Calculated properties

silicon, Cl interstitial, ground-state structure at each charge state q; DD-r²SCAN; relaxation volume (charge +1, Fermi level at the valence band top): 20.9 Å³; relaxation volume (charge +1, Fermi level at the conduction band bottom): 18.2 Å³; slope of the formation energy with tensile biaxial strain in the (001) plane (charge +1, Fermi level at the valence band top): -164 meV/%; slope of the formation energy with tensile strain under uniaxial stress along [110] (charge +1, Fermi level at the valence band top, minimum over orientations): -156 meV/%; slope of the formation energy with tensile strain under uniaxial stress along [110] (charge +1, Fermi level at the valence band top, maximum over orientations): 3 meV/%
silicon carbide (P6₃mc, No. 186), substitutional Ge on the Si site at the (5,3) triple Shockley stacking fault on the (0001) plane, polytype 4H, Zhdanov numbers along the outward normal of the Si face, net charge 0; r²SCAN (VASP); relaxation volume (far from the fault): 3.0 Å³
o-hafnium oxide (Pca2₁, No. 29), O–Si defect pair (Oᵢ–Si_Hf), ground-state structure at each charge state q; r2SCAN meta-GGA (remark: not checked against measurements); relaxation volume (charge 0): 4.6 Å³; slope of the formation energy with tensile biaxial strain in the (001) plane (charge 0): -218 meV/%; slope of the formation energy with tensile strain under uniaxial stress along [100] (charge 0): -55 meV/%